PBEsol predicts that the neutral point defect Va_{Al} in Cu6AlSn in Pmm2 (32-site supercell) has a density of states within about 0.4 eV of the Fermi level of 0.313 states/eV per atom.
r2SCAN predicts that the neutral point defect B_{i} in B27 titanium monosilicide (32-site supercell) has a density of states within about 0.4 eV of the Fermi level of 0.389 states/eV per atom.
LDA predicts that the point defect Hf_{Ti} (next to 4 Li and 8 Ti) in Ti2AgLi in P4mm (Hf doping level: 25%) has a density of states within about 0.4 eV of the Fermi level of 0.617 states/eV per atom.
r2SCAN gives SnSiGeC in Pmm2 a density of states within about 0.4 eV of the Fermi level of 0.282 states/eV per atom.
PBE gives the neutral point defect Va_{Zr} in HfZrTiN3 in Imm2 (30-site supercell) a density of states within about 0.4 eV of the Fermi level of 0.308 states/eV per atom.
PBEsol gives a two-dimensional crystal of ordered HfSnSe2Te1.5S0.5 a density of states within about 0.4 eV of the Fermi level of 0.271 states/eV per atom.
PBE gives RbLi2Au3 in P-3m1 a density of states within about 0.4 eV of the Fermi level of 0.251 states/eV per atom, a shear modulus (Hill average) of 11.96 GPa, a Young's modulus (Hill average) of 31.24 GPa, a highest zone-centre vibration of the computed cell of 327.1 cm⁻¹, a Poisson's ratio (Hill average) of 0.306 and a longitudinal speed of sound in a polycrystal of 2.308 km/s.
r²SCAN+rVV10 predicts that the neutral point defect S_{W} (next to 3 S and 3 Se) in ordered NbWS2.5Se1.5 in P3m1 (36-site supercell) (remark: doubtful) has a density of states within about 0.4 eV of the Fermi level of 0.453 states/eV per atom.
PBEsol predicts that ordered Nb0.5Ta0.5VSe4 in P-1 has a density of states within about 0.4 eV of the Fermi level of 0.600 states/eV per atom, a spin polarisation near the Fermi level of 26.30 %, a largest spin moment on one atom of 1.246 μB and an energy of mixing from NbV3Se8 and NbTa3Se8 in the C2/m structure of 5.192 meV/atom.
PBE gives 3R-calcium disilicide (-1.2% biaxial strain in the (0001) plane) (remark: doubtful) a density of states within about 0.4 eV of the Fermi level of 0.212 states/eV per atom.
LDA predicts that the neutral point defect Va_{Ge} (site 2 of 5) in ordered Sn0.125Ge0.625Si0.25 in P3m1 (32-site supercell) has a density of states within about 0.4 eV of the Fermi level of 0.073 states/eV per atom.
WC predicts that the point defect Ga_{Fe} (site 2 of 2) in FeCoSi in P-3m1 (doped with 25% gallium, biaxially strained by -1.2% in the ordered crystal's own (0001) plane) has a density of states within about 0.4 eV of the Fermi level of 0.660 states/eV per atom, a spin polarisation near the Fermi level of 3.23 %, a net spin moment of the cell of 7.107 μB and a largest spin moment on one atom of 2.730 μB.
PBEsol gives Fe substituting for Cr in CrCo2Si in Fm-3m (1 in 8) a density of states within about 0.4 eV of the Fermi level of 0.708 states/eV per atom, a spin polarisation near the Fermi level of 52.46 %, a net spin moment of the cell of 33.99 μB and a largest spin moment on one atom of 2.808 μB.
r2SCAN predicts that ZrTiN2 in P2/m has a density of states within about 0.4 eV of the Fermi level of 0.366 states/eV per atom.
PBEsol gives the point defect Au_{Ag} in silver in Fm-3m (1 in every 27 substituted) (remark: doubtful) a density of states within about 0.4 eV of the Fermi level of 0.286 states/eV per atom.
r2SCAN gives the point defect In_{Sn} in Y2Al3SnSi in Cm (1 in every 4 substituted) a density of states within about 0.4 eV of the Fermi level of 0.307 states/eV per atom.
PBE predicts that Nb2VCN2 in I4/mmm has a density of states within about 0.4 eV of the Fermi level of 0.544 states/eV per atom.
revPBE predicts that MoNiCuAl in Pmmm has a density of states within about 0.4 eV of the Fermi level of 0.961 states/eV per atom.
PBEsol gives the point defect Ag_{Ru} (site 2 of 3) in Ru5Ir in P-6m2 (Ag doping level: 20%) (remark: doubtful: the average over energy may be far from the value at the Fermi level itself, and can even change the other way) a density of states within about 0.4 eV of the Fermi level of 0.909 states/eV per atom.
PBEsol predicts that Pb substituting for Al (next to 2 Cu and 2 Ru) in RuCu2Al6 in Cmmm (8.33% Pb) has a density of states within about 0.4 eV of the Fermi level of 0.449 states/eV per atom.
AM05 gives the neutral point defect Va_{Sb} in marcasite-type nickel diantimonide (24-site supercell) a density of states within about 0.4 eV of the Fermi level of 0.485 states/eV per atom.
r2SCAN gives ordered Si0.5Ge0.25Sn0.25 in Cm a density of states within about 0.4 eV of the Fermi level of 0.083 states/eV per atom.
LDA predicts that InAl3C3 in P-6m2 has a density of states within about 0.4 eV of the Fermi level of 0.262 states/eV per atom.
LAK predicts that Cr6CdGe in Pm-3 has a density of states within about 0.4 eV of the Fermi level of 0.722 states/eV per atom.
PBEsol gives NaCl-type zinc sulfide (remark: doubtful) a density of states within about 0.4 eV of the Fermi level of 0.127 states/eV per atom.
LDA gives the neutral point defect Li_{i} in ordered Sn0.25Ge0.75 in P-4m2 (32-site supercell) a density of states within about 0.4 eV of the Fermi level of 0.136 states/eV per atom.
PBE predicts that the neutral point defect Va_{Te} in a sheet of silicon ditelluride (36-site supercell) (remark: doubtful) has a density of states within about 0.4 eV of the Fermi level of 0.410 states/eV per atom.
PBEsol predicts that Ti2CuAl in P4/mmm has a density of states within about 0.4 eV of the Fermi level of 1.010 states/eV per atom.
LDA predicts that Sr2Pd2In in C2/c has a density of states within about 0.4 eV of the Fermi level of 0.459 states/eV per atom.
PBEsol predicts that a neutral Ta-on-Nb antisite (site 1 of 2) in HfTaNb2N4 in P3m1 (32-atom cell) has a density of states within about 0.4 eV of the Fermi level of 0.235 states/eV per atom.
r2SCAN predicts that Hf substituting for Zr in Zr2Ti3N5 in R-3m (1 in 8) has a density of states within about 0.4 eV of the Fermi level of 0.373 states/eV per atom.
SCAN gives Pt5AgCu3Al3 in P2/m a density of states within about 0.4 eV of the Fermi level of 0.211 states/eV per atom.